- 4H-CSi, Hg-for-Si substitution, on the hexagonal site of Si, net spin 1 μB at charge -1 and 0 μB at charge -2: HISS (remark: this method missed its lab check) (2−/−) charge transition level above the VBM 1.81 eV, (2−/−) charge transition level below the CBM 1.87 eV